DFT results

Task: estimate the PBEsol result for Cd₂CrAl₃O₈ (space group R-3m) (+3.38% shear, axes [11-20] and [0001]).
Answer: magnetic moment 0.2 μB/atom

Task: estimate the r2SCAN result for Cr₃NiP₄ (space group Cm).
Answer: magnetic moment 0.5 μB/atom